Computed values

amorphous SiO2 with 4.1 OH per nm², gain peak (mostly the bend of OH bonded to Si) in the infrared difference spectrum (after less before, reacting groups only, field normal to the surface, 20 cm-1 line width) of the step O-H* + O-Hf(C5H5)(NMe2)2* → (O)2Hf(C5H5)(NMe2)* + HNMe2 (earlier: HfCp(NMe2)3 binds at O-H and loses NMe2 as HNMe2), 1.5 nm² cell by r2SCAN+rVV10 (remark: not checked against measurements; one small patch, and a learned potential made the glass; the product may have lower forms) -> ΔI<sub>IR</sub> gained per cell (equal-height single line) 51 km/mol
hydroxylated α-Al<sub>2</sub>O<sub>3</sub>(0001) slab bearing 15.3 bridging OH per square nanometer of surface, gain peak (mostly the O-H stretch of hydrogen-bonded OH bonded to two Al and Hf; the lower in wavenumber of 2 such) in the infrared difference spectrum (after less before, reacting groups only, field normal to the surface, 20 cm-1 line width) of the step O-H* + HfCl4 → O-HfCl3* + HCl, supercell cross-section 1.4 nm² by r2SCAN+rVV10 (remark: not checked against measurements; the product may have lower forms) -> ΔI<sub>IR</sub> gained per cell (equal-height single line) 3.7 km/mol
Ge(100)-(2×1) with 0.5 ML OH and 0.5 ML H (one of each on every dimer, OH all on one side of the row), gain peak (mostly the rock of CH3 bonded to N; the lower in wavenumber of 2 such) in the infrared difference spectrum (after less before, reacting groups only, field normal to the surface, 20 cm-1 line width) of the step O-H* + Hf(NMe2)4 → O-Hf(NMe2)3* + HNMe2, supercell cross-section 1.3 nm² by r2SCAN+rVV10 (remark: not checked against measurements; this method's intensities are noisy on Si and Ge, and weak ones by twofold or more; the product may have lower forms) -> ΔI<sub>IR</sub> gained per cell (equal-height single line) 7.3 km/mol
NH<sub>2</sub>/NH-terminated β-Si<sub>3</sub>N<sub>4</sub>(0001) (6.0 NH<sub>2</sub> nm⁻², 6.0 NH nm⁻²), gain peak (mostly the symmetric N-H stretch of weakly hydrogen-bonded NH2 bonded to Si; the higher in wavenumber of 2 such) in the infrared difference spectrum (after less before, reacting groups only, field normal to the surface, 20 cm-1 line width) of the step N-H* + Hf(MeCp)2Me(OMe) → N-Hf(MeCp)2(OMe)* + CH4, supercell cross-section 1.5 nm² by r2SCAN+rVV10 (remark: not checked against measurements; the product may have lower forms) -> ΔI<sub>IR</sub> gained per cell (equal-height single line) 7.2 km/mol
clean Si(001)-(2×1) surface, gain peak (mostly the Si-H stretch of SiH bonded to three Si) in the infrared difference spectrum (after less before, reacting groups only, field normal to the surface, 20 cm-1 line width) of the step BH3(g) → BH2* + H* (at neighbouring atoms of two dimers in one row (bare Si and bare Ge)), supercell cross-section 2.4 nm² by r2SCAN+rVV10 (remark: not checked against measurements; this method's intensities are noisy on Si and Ge, and weak ones by twofold or more; the product may have lower forms) -> ΔI<sub>IR</sub> gained per cell (equal-height single line) 10 km/mol
hydroxylated (-111) surface of monoclinic HfO<sub>2</sub> with 2.3 terminal OH/nm² and 2.3 bridging OH/nm², gain peak (mostly the C-N stretch of NH bonded to C and Hf) in the infrared difference spectrum (after less before, reacting groups only, field normal to the surface, 20 cm-1 line width) of the step OH* + aniline → NHPh* + H2O, supercell cross-section 1.3 nm² by r2SCAN+rVV10 (remark: not checked against measurements; the product may have lower forms) -> ΔI<sub>IR</sub> gained per cell (equal-height single line) 34 km/mol
bare Ru(0001), gain peak (mostly the C-H stretch of CH3 bonded to N; the 3rd highest in wavenumber of 4 such) in the infrared difference spectrum (after less before, reacting groups only, field normal to the surface, 20 cm-1 line width) of the step Hf(NMe2)4 → Hf(NMe2)3* + NMe2*, 1.0 nm² cell by r2SCAN+rVV10 (remark: not checked against measurements; the product may have lower forms) -> ΔI<sub>IR</sub> gained per cell (equal-height single line) 1.2 km/mol
AlN(10-10), with one NH2 on each top Al and one H on each top N, gain peak (mostly the N-C stretch of CH3 bonded to N) in the infrared difference spectrum (after less before, reacting groups only, field normal to the surface, 20 cm-1 line width) of the step N-H* + Hf(NEtMe)4 → N-Hf(NEtMe)3* + HNEtMe, 0.9 nm² cell by r2SCAN+rVV10 (remark: not checked against measurements; noisy force constants; the product may have lower forms) -> ΔI<sub>IR</sub> gained per cell (equal-height single line) 4.9 km/mol
4H-SiC(0001) with 1 ML of H atop the surface Si atoms, gain peak (mostly the Si-H stretch of SiH bonded to three C; the higher in wavenumber of 2 such) in the infrared difference spectrum (after less before, reacting groups only, field normal to the surface, 20 cm-1 line width) of the step Si-H* + HfCl4 → Si-HfCl3* + HCl, supercell cross-section 1.0 nm² by r2SCAN+rVV10 (remark: not checked against measurements; the product may have lower forms) -> ΔI<sub>IR</sub> gained per cell (equal-height single line) 13 km/mol
bare Cu(111), gain peak (mostly the C-H stretch of CH bonded to two C) in the infrared difference spectrum (after less before, reacting groups only, field normal to the surface, 20 cm-1 line width) of the step aniline → NHPh* + H* (aniline dissociates at a bond to H), 0.9 nm² cell by r2SCAN+rVV10 (remark: not checked against measurements; the product may have lower forms) -> ΔI<sub>IR</sub> gained per cell (equal-height single line) 2.1 km/mol
clean AlAs(110), gain peak (mostly the As-H stretch of AsH bonded to three Al) in the infrared difference spectrum (after less before, reacting groups only, field normal to the surface, 20 cm-1 line width) of the step AsH2C(CH3)3(g) → AsHC(CH3)3* + H* (at two bonded surface atoms (bare Al and bare As)), supercell cross-section 1.4 nm² by r2SCAN+rVV10 (remark: not checked against measurements; the product may have lower forms) -> ΔI<sub>IR</sub> gained per cell (equal-height single line) 3.6 km/mol